Q: What does HSE06 ΔSCF give for a Zr atom (bonded to 6 O at 2.06 to 2.33 Å; 2.3 Å from the defect's centre; 0.9 Å into the orthorhombic Hf0.5Zr0.5O2 from the interface) at an O vacancy (charge -2; 0.3 Å into the orthorhombic Hf0.5Zr0.5O2 from the interface) in a stack of orthorhombic-phase (100) Hf₀.₅Zr₀.₅O₂ on top of a-SiO₂ (remark: atoms' shifts narrowly missed their lab check; one small model of the interface; the alloy is an ordered stand-in)?
A: The core-level Zr 3d binding-energy shift (relative to the mean line inside the orthorhombic Hf0.5Zr0.5O2 without the defect) is -2.01 eV.

Task: estimate the HSE06 ΔSCF on r2SCAN geometries result for the point defect Bi_Zr in monoclinic ZrO₂ (P2₁/c) (charge -1, atom: Zr with 7 O at 2.00 to 2.27 Å, 4.0 Å from the defect) (remark: such values missed their lab check, which had only other elements).
Answer: Zr 3d binding energy shift with respect to the pristine bulk -0.30 eV